{"formula": "ordered Mg0.5Cd0.5S0.5Se0.5(11-20) slab", "sg": "P3m1", "case": "thickness t = 12.5 Å", "xc": "PBE0@PBE", "calculated direct band gap [eV]": 3.442}
{"formula": "ordered In0.5Al0.5As0.5Sb0.5", "sg": "R3m", "case": "germanium on the arsenic site, 1 of 7 replaced", "xc": "DFT (PBEsol)", "a [Å]": 4.272, "c-axis length [Å]": 21.54, "average bond length at the dopant site (4 nearest neighbors) [Å]": 2.534, "relative variation of the volume per atom [%]": -0.615}
{"formula": "pyrite-type CuSe2(0 0 1) slab", "case": "thickness t = 12.1 Å", "xc": "r2SCAN meta-GGA", "N(E) within ~0.2 eV of EF [states/eV per atom]": 0.562}
{"formula": "TiAl(1 0 0) slab", "sg": "P4/nmm", "case": "thickness t = 7.0 Å", "xc": "DFT-LDA", "WF [eV]": 3.72}
{"formula": "ZrWC2", "sg": "R-3m", "case": "vanadium on the zirconium site, 1 of 7 replaced", "xc": "MACE-MPA-0 (machine-learned potential)", "substitution energy [eV]": 1.04}
{"formula": "ordered NiGe0.5Si0.5", "sg": "Pmm2", "xc": "DFT (PBE)", "a [Å]": 3.147, "b lattice parameter [Å]": 3.335, "c-axis length [Å]": 4.785, "D_calc [g/cm3]": 7.211, "mean nearest-neighbour distance [Å]": 2.361, "mean bond length at the Ni site for 10-fold coordination [Å]": 2.554}
{"formula": "ordered W0.5Mo0.5(1 0 0) slab", "sg": "C2/m", "case": "thickness t = 8.9 Å", "xc": "vdW-DF-cx", "WF [eV]": 4.41}
{"formula": "Ca2SbCl(11-20) slab", "sg": "P3m1", "case": "thickness t = 11.4 Å", "xc": "DFT-LDA", "remark": "doubtful: it includes the strain energy of another functional's geometry", "surface energy γ [J/m²]": 0.56}
{"formula": "InP(1 1 0) slab", "case": "thickness t = 12.6 Å", "xc": "DFT (PBE)", "surface energy γ [J/m²]": 0.58, "expt.": "surface energy = 0.86 J/m² ((110) face, fracture surface energy)"}
{"formula": "ordered CdS0.75Te0.25", "sg": "R-3m", "xc": "r2SCAN meta-GGA", "N(E) within ~0.2 eV of EF [states/eV per atom]": 0.129}
{"formula": "Y2SeTe2", "sg": "Amm2", "xc": "r2SCAN meta-GGA", "isotropic shear modulus μ (Hill approximation) [GPa]": 14.96, "isotropic Young's modulus in the Voigt–Reuss–Hill (VRH) scheme [GPa]": 40.65, "VRH Poisson's ratio": 0.359, "isotropic aggregate VP [km s⁻¹]": 3.783, "polycrystalline transverse sound velocity [km s⁻¹]": 1.775, "ΘD (elastic) [K]": 180.5}
{"formula": "ScIn2GaN4", "sg": "R-3m", "xc": "r2SCAN meta-GGA", "calculated direct band gap [eV]": 1.788}
{"formula": "BeZn2S2Se(0 1 0) slab", "sg": "Imm2", "case": "thickness t = 11.1 Å", "xc": "PBE0@PBE", "calculated band gap [eV]": 4.42}
{"formula": "α-NaAlO2(11-20) slab", "sg": "R-3m", "case": "thickness t = 8.6 Å", "xc": "HSE06 hybrid DFT", "ionisation energy [eV]": 6.13}
{"formula": "PdNiSi2(0 1 0) slab", "sg": "P21/m", "case": "thickness t = 10.2 Å", "xc": "DFT (PBE)", "N(E) within ~0.2 eV of EF [states/eV per atom]": 0.398}
{"formula": "YRh2", "sg": "Fd-3m", "xc": "DFT (PBEsol)", "N(E) within ~0.4 eV of EF [states/eV per atom]": 0.702}
{"formula": "In2TeSe", "sg": "Pmn21", "xc": "DFT (PBE)", "mean bond length at the Te site for 3-fold coordination [Å]": 2.892}
{"formula": "TaNbO5", "sg": "Pmc21", "case": "neutral O vacancy (next to 1 Nb and 1 Ta), 28-atom cell", "xc": "DFT (PBEsol)", "mean outward NN displacement Δr around the defect [Å]": 0.127, "maximum atomic displacement in the host lattice [Å]": 0.159}
{"formula": "Mg2HgZn2Te5", "sg": "R3m", "case": "(11-20) surface, 9.0 Å film", "xc": "DFT (PBE)", "ionisation energy [eV]": 5.41}
{"formula": "MgSiO3", "sg": "C2/m", "xc": "WC", "remark": "doubtful", "reciprocal of the direction-averaged inverse hole effective mass [m₀]": 8.059}
{"formula": "Cr2Tl(1 0 0) slab", "sg": "I4/mmm", "case": "thickness t = 4.5 Å", "xc": "DFT (PBEsol)", "remark": "doubtful", "mean nearest-neighbour distance [Å]": 2.343, "slab thickness d between the centres of the outermost atoms [Å]": 4.612, "closest atom–atom distance [Å]": 1.948}
{"formula": "AgTlSe(0 1 0) slab", "sg": "Pnma", "case": "thickness t = 4.7 Å", "xc": "DFT (PBE)", "calculated direct band gap [eV]": 0.966}
{"formula": "LiF", "xc": "DFT (PBE)", "a [Å]": 4.068, "D_calc [g/cm3]": 2.559, "mean nearest-neighbour distance [Å]": 2.034, "mean bond length at the Li site for 6-fold coordination [Å]": 2.034, "expt.": "a = 4.027 Å (single crystal, from 2d spacing of (200) planes), density = 2.64 g/cm³ (cubic, 298 K)"}
{"formula": "Hf3CoNiSi3", "sg": "Cmc21", "xc": "r²SCAN+rVV10", "N(E) within ~0.4 eV of EF [states/eV per atom]": 0.559, "ΔE_mix vs. Cmcm Hf3Co2Si3 and Cmcm Hf3Ni2Si3 [meV atom⁻¹]": 3.236}
{"formula": "ScAlO3", "sg": "R3c", "case": "zirconium on the scandium site, doped with 12.5% zirconium", "xc": "DFT (PBEsol)", "net spin magnetization integrated over the cell [μ_B]": 1, "maximum spin magnetic moment on a single atom [μ_B]": 0.176}
{"formula": "La2S3", "sg": "Pnma", "xc": "HSE06@PBE", "calculated band gap [eV]": 1.72, "expt.": "La2S3 (phase not stated): band gap = 2.7 eV"}
{"formula": "1T-PtSe2", "case": "nanosheet, 2-layer", "xc": "optB88-vdW", "remark": "doubtful: it includes the strain energy of another functional's geometry", "energy of cleavage [J/m²]": 0.38}
{"formula": "SnSSe", "sg": "C2/m", "case": "nanosheet, 2-layer", "xc": "PBE+D3", "ionisation energy [eV]": 6.14}
{"formula": "ZnSnF6", "sg": "Pm", "case": "Hf substituting for Sn, 1 in 4", "xc": "PET-OMat-S (machine-learned potential)", "remark": "doubtful: it relaxed to a cell whose proportions differ from the given one's by over 8%", "substitution energy [eV]": -7.50}
{"formula": "InBP2(11-20) slab", "sg": "P3m1", "case": "thickness t = 5.4 Å", "xc": "r2SCAN meta-GGA", "electron affinity χ [eV]": 5.05}
{"formula": "Hf5Zr2N7", "sg": "Immm", "xc": "DFT-LDA", "a [Å]": 3.167, "b lattice parameter [Å]": 4.483, "c-axis length [Å]": 22.22}
{"formula": "SiP", "case": "selenium on the phosphorus site (site 3 of 3) in a sheet, 1 of 18 replaced", "xc": "DFT (PBE)", "calculated largest energy gap near the Fermi level [eV]": 1.581, "calculated E_LUMO − E_HOMO [eV]": 0.000}